First-principles data

| Crystal | Space group | Case | Functional | Result |
|---|---|---|---|---|
| villiaumite (NaF) | - | (001) facet, 11.7 Å slab | SevenNet-l3i5 (machine-learned potential) | specific surface energy 0.28 J m⁻² |
| Pb3Sn2Ge5 | #5 | - | PBEsol | ΔEf 0.19 eV atom⁻¹ |
| SrTiGeO5 | P21/c | V substituting for Ge, 1 in 4 | PBEsol | a 6.814 angstrom; unit-cell parameter b 9.062 angstrom; cell parameter along the c axis 7.221 angstrom; average distance from the dopant site to its 4 nearest neighbors 1.752 angstrom; ΔV/V (per-atom volumes) 0.450 % |
| Cd2BaSb2(11-20) slab | #164 | 9.7 Å slab | PBE+D4 | EA 3.11 eV |